Simulation summary

Formula	Symmetry	Theory	Result
hexagonal dysprosium cobalt aluminum sulfide (Dy3CoAlS7)	P6_3, #173	r2SCAN meta-GGA	quadrupole coupling size (Al) 0.761 MHz; highest NQR line (Al) 0.228 MHz
tetragonal Ba-Rh-Au-Sn compound Ba2Rh3AuSn4	P-4m2, #115	r2SCAN meta-GGA	reflectance (450 nm) 43 %; reflectance (550 nm) 56 %; reflectance (633 nm) 62 %; reflectance (650 nm) 61 %